DFT results

| Crystal | System | Method | Remark | Result |
|---|---|---|---|---|
| bare monoclinic HfO2(-111) | one impact of a neutral 15 eV Ar atom, incident along the normal, aimed at a point 0.1 Å from the highest atom, which is O, on a line that passes 0.10 Å from O at the top and 1.82 Å from Hf 0.9 Å below the top, slab at 0 K | RPBE on r2SCAN geometries | not checked against measurements; one trajectory, not a mean | lasting energy change (of the relaxed slab and whatever left it, at rest, over the untouched slab and the free projectile) 2.44 eV |
| Br-Si(100)(2×1) with one Si-Br bond on each dimer atom | one impact of a neutral 5 eV H atom, incident along the normal, aimed at a point 0.1 Å from the highest Si atom, on a line that passes 0.77 Å from Br 2.1 Å above the top and 0.10 Å from Si at the top, slab at 0 K | RPBE on r2SCAN geometries | not checked against measurements; a longer run might end differently; one trajectory, not a mean | lasting energy change (of the relaxed slab holding the H and whatever left it, at rest, over the untouched slab and the free projectile) -0.68 eV |
| bare W(100) slab | one impact of a neutral 15 eV He atom, incident along the normal, on a line that passes 1.81 Å from W at the top and 1.89 Å from W at the top, slab at 0 K | PBEsol on r2SCAN geometries | not checked against measurements; one trajectory, not a mean | lasting energy change (of the relaxed slab holding the He and whatever left it, at rest, over the untouched slab and the free projectile) 5.50 eV |